Simulation summary

Al<sub>4</sub>Pd<sub>5</sub>Zn (P4/mmm), on the lattice of MgPd5Al4 by r²SCAN → electronic DOS in a window of about ±0.2 eV centered on the Fermi energy 0.324 states/eV per atom
LaNiPdZn (R3m) by HSE → electronic DOS in a window of about ±0.2 eV centered on the Fermi energy 0.405 states/eV per atom, average electron speed at the Fermi level 5.007 10⁵ m/s, arithmetic mean of the Voigt and Reuss shear moduli 29.40 GPa, VRH-averaged elastic modulus E 78.73 GPa, elastic stiffness constant C<sub>11</sub> 129.6 GPa, elastic stiffness constant C<sub>12</sub> 65.15 GPa
F<sub>6</sub>Rb<sub>2</sub>Zn (Fm-3m) by MS-PBEl (remark: doubtful: a missing or small moment may come from starting with too little spin, or none) → electronic DOS in a window of about ±0.2 eV centered on the Fermi energy 1.137 states/eV per atom
Ba<sub>2</sub>In<sub>3</sub>Mg (Cm), -1.5% biaxial strain in the (001) plane by HISS → electronic DOS in a window of about ±0.2 eV centered on the Fermi energy 0.391 states/eV per atom, E<sub>strained</sub> − E<sub>unstrained</sub> 3.663 meV/atom, mean in-plane normal stress in the tension-positive convention -1.212 GPa
Sc<sub>2</sub>Te<sub>4</sub>Zr (Cmmm) by HSE12 → electronic DOS in a window of about ±0.2 eV centered on the Fermi energy 0.437 states/eV per atom
Ni<sub>5</sub>Ti (Cmmm), -3% uniaxial strain along [001], other dimensions held by r2SCAN+rVV10 → electronic DOS in a window of about ±0.2 eV centered on the Fermi energy 0.981 states/eV per atom, E<sub>strained</sub> − E<sub>unstrained</sub> 9.571 meV/atom, longitudinal stress in uniaxial tension (+) or compression (−) -9.742 GPa
PSZr (P4/nmm) by DFT-LDA → electronic DOS in a window of about ±0.2 eV centered on the Fermi energy 0.325 states/eV per atom
Au<sub>3</sub>CaCu<sub>2</sub> (P6/mmm) by HSE → electronic DOS in a window of about ±0.2 eV centered on the Fermi energy 0.353 states/eV per atom
Ti3Ga (Pm-3n) by HSE → electronic DOS in a window of about ±0.2 eV centered on the Fermi energy 0.777 states/eV per atom
hafnium monosilicide (HfSi) (Cmcm) by r²SCAN → electronic DOS in a window of about ±0.2 eV centered on the Fermi energy 0.243 states/eV per atom, direction-averaged Drude plasma frequency 3.831 eV, direction-averaged ρλ 23.52 10⁻¹⁶ Ω m²
Zr2Al (P-62m) by r2SCAN+rVV10 → electronic DOS in a window of about ±0.2 eV centered on the Fermi energy 0.751 states/eV per atom
AuBiPb (F-43m), on the lattice of AuSnBi by MS0 → electronic DOS in a window of about ±0.2 eV centered on the Fermi energy 0.352 states/eV per atom, average electron speed at the Fermi level 8.603 10⁵ m/s
BaSb2O6 (P4/mmm), -2% biaxial strain in the (001) plane by GGA-PBEsol → electronic DOS in a window of about ±0.2 eV centered on the Fermi energy 0.214 states/eV per atom, E<sub>strained</sub> − E<sub>unstrained</sub> 11.72 meV/atom, mean in-plane normal stress in the tension-positive convention -6.932 GPa
CuInNb<sub>4</sub> (I422) by WC → electronic DOS in a window of about ±0.2 eV centered on the Fermi energy 0.874 states/eV per atom
LaZr2Ir2 (I4/mmm) by optB88-vdW → electronic DOS in a window of about ±0.2 eV centered on the Fermi energy 0.766 states/eV per atom
MnSnZn (P4/nmm) by GGA-PBEsol (remark: not the ground state) → electronic DOS in a window of about ±0.2 eV centered on the Fermi energy 0.557 states/eV per atom, spin polarisation near the Fermi level -39.73 %, arithmetic mean of the Voigt and Reuss shear moduli 48.19 GPa, VRH-averaged elastic modulus E 124.0 GPa, elastic stiffness constant C<sub>11</sub> 151.4 GPa, elastic stiffness constant C<sub>12</sub> 67.76 GPa
TaNbSi3C5 (P3m1), at 6 GPa by DFT-LDA (remark: doubtful: the average over energy may be far from the value at the Fermi level itself, and can even change the other way) → electronic DOS in a window of about ±0.2 eV centered on the Fermi energy 0.355 states/eV per atom
ScPt7 (Fm-3m) by GGA-PBEsol → electronic DOS in a window of about ±0.2 eV centered on the Fermi energy 1.048 states/eV per atom, arithmetic mean of the Voigt and Reuss shear moduli 80.82 GPa, VRH-averaged elastic modulus E 219.3 GPa, elastic stiffness constant C<sub>11</sub> 335.1 GPa, elastic stiffness constant C<sub>12</sub> 216.2 GPa, elastic stiffness constant C<sub>44</sub> 99.27 GPa
GeMn<sub>3</sub>Nb<sub>2</sub> (R-3m) by mBEEF → electronic DOS in a window of about ±0.2 eV centered on the Fermi energy 0.844 states/eV per atom, spin polarisation near the Fermi level -19.89 %, maximum local spin moment 2.251 Bohr magnetons
Cu<sub>2</sub>TaTi (P2/m) by r²SCAN → electronic DOS in a window of about ±0.2 eV centered on the Fermi energy 0.745 states/eV per atom, average electron speed at the Fermi level 4.139 10⁵ m/s
Cu<sub>3</sub>V (Fm-3m) by r²SCAN → electronic DOS in a window of about ±0.2 eV centered on the Fermi energy 0.534 states/eV per atom, average electron speed at the Fermi level 2.937 10⁵ m/s
CdAuSn (F-43m) by DFT-LDA → electronic DOS in a window of about ±0.2 eV centered on the Fermi energy 0.298 states/eV per atom, average electron speed at the Fermi level 11.26 10⁵ m/s
Cr<sub>3</sub>V<sub>2</sub> (I4/mmm), -0.5% biaxial strain in the (110) plane by DFT-LDA → electronic DOS in a window of about ±0.2 eV centered on the Fermi energy 0.616 states/eV per atom, E<sub>strained</sub> − E<sub>unstrained</sub> 0.691 meV/atom, mean in-plane normal stress in the tension-positive convention -1.852 GPa
Zr2C (R-3m) by DFT-LDA → electronic DOS in a window of about ±0.2 eV centered on the Fermi energy 0.487 states/eV per atom, average electron speed at the Fermi level 4.030 10⁵ m/s
NbSSe<sub>3</sub>W (P3m1), +1.6% biaxial strain in the (0001) plane by HSEsol → electronic DOS in a window of about ±0.2 eV centered on the Fermi energy 0.414 states/eV per atom
Cl<sub>5</sub>Fr<sub>2</sub>OW (I4mm), +3% biaxial strain in the (001) plane, other dimensions held by optB86b-vdW (remark: doubtful: the average over energy may be far from the value at the Fermi level itself, and can even change the other way) → electronic DOS in a window of about ±0.2 eV centered on the Fermi energy 0.546 states/eV per atom
C<sub>4</sub>SiTaTi<sub>2</sub> (P3m1), -2.4% uniaxial strain along [0001] by DFT-LDA → electronic DOS in a window of about ±0.2 eV centered on the Fermi energy 0.282 states/eV per atom, E<sub>strained</sub> − E<sub>unstrained</sub> 3.887 meV/atom, longitudinal stress in uniaxial tension (+) or compression (−) -4.077 GPa
AlGa<sub>2</sub>InP<sub>4</sub> (C2/m) by optB88-vdW → electronic DOS in a window of about ±0.2 eV centered on the Fermi energy 0.344 states/eV per atom
Ag<sub>4</sub>AlTa (F-43m) by mBEEF → electronic DOS in a window of about ±0.2 eV centered on the Fermi energy 1.063 states/eV per atom
Al<sub>2</sub>CaMgZn<sub>2</sub> (P-3m1) by GGA-PBEsol → electronic DOS in a window of about ±0.2 eV centered on the Fermi energy 0.387 states/eV per atom, arithmetic mean of the Voigt and Reuss shear moduli 26.46 GPa, VRH-averaged elastic modulus E 68.39 GPa, elastic stiffness constant C<sub>11</sub> 123.8 GPa, elastic stiffness constant C<sub>12</sub> 48.59 GPa, elastic stiffness constant C<sub>13</sub> 24.02 GPa
AlScSi (I4<sub>1</sub>md) by M11-L → electronic DOS in a window of about ±0.2 eV centered on the Fermi energy 0.273 states/eV per atom
B2 PtAl (Pm-3m) by WC → electronic DOS in a window of about ±0.2 eV centered on the Fermi energy 0.337 states/eV per atom, average electron speed at the Fermi level 9.385 10⁵ m/s